| Compound | System | Theory | Remark | Harmonic vibrational wavenumber ν̃ [1/cm] | Harmonic frequency with H replaced by D [1/cm] |
|---|---|---|---|---|---|
| clean Si(111)-2×2 with adatoms | band of the scissor of SiH2 bonded to C and Si (one mode per cell) at the reacting site after the step SiH3CH3(g) → SiH2CH3* + H* (at an adatom and the nearest rest atom (bare Si and bare Si)), 1.5 nm² cell | r2SCAN+rVV10 | the product may have lower forms | 931 | 687 |